{"formula": "MgBeCd4S6", "sg": "Cm", "xc": "PET-MAD-S 1.6 (machine-learned potential)", "bulk modulus [GPa]": 65}
{"formula": "HfPdNiAl", "sg": "No. 216", "case": "lattice fixed to that of HfPdAuAl", "xc": "r²SCAN", "net magnetic moment [μB/atom]": 0.00}